cubic KZnF3(110) with a β-PbF2(110) overlayer was studied in r²SCAN+rVV10, where its work of separation (WoS) equals 0.77 J m-2, its minimum atom–atom distance between film and substrate equals 2.03 Å and its interfacial dipole energy equals -1.52 eV.